Calculated properties

a free-standing (010) film of 6 cation layers cut from polar orthorhombic (Pca21) ZrO2, polar axis c, with 1 × (O replaced by 2 F) on each face per 27 Å² cell by one-shot HSE06 on r²SCAN+rVV10 orbitals and geometries (remark: not checked against measurements; the k-mesh can miss a band edge) -> ionization energy averaged over both surfaces 9.66 eV, electron affinity E_vac − EC (avg. of both sides) 3.97 eV, computed bandgap energy (counting any surface states) 5.69 eV
slab model of the monoclinic HfO2 (010) surface (P21/c, free-standing, 6 cation layers), 1 × 3 O removed and 1 × 2 N added per 26 Å² of each surface by HSE06 on r²SCAN+rVV10 geometries (remark: not checked against measurements; the k-mesh can miss a band edge) -> ionization energy averaged over both surfaces 8.00 eV, electron affinity E_vac − EC (avg. of both sides) 4.32 eV, computed bandgap energy (counting any surface states) 3.67 eV
slab model of the orthorhombic Pca21 Hf0.5Zr0.5O2 (001) surface (free-standing, 6 cation layers), polar axis c, Hf and Zr in alternate planes, at -1.5% biaxial strain, bare, faces named by its polarization as cut by one-shot HSE06 on r²SCAN+rVV10 orbitals and geometries (remark: not checked against measurements; the film left that phase as it relaxed, and what it became depends on the search; the k-mesh can miss a band edge) -> ionization energy at the positive polar face 8.24 eV, E_vac − E_VBM at the negative polar surface 8.24 eV, electron affinity χ of the positively poled surface 2.82 eV, χ (P⁻ surface) 2.82 eV, computed bandgap energy (counting any surface states) 5.42 eV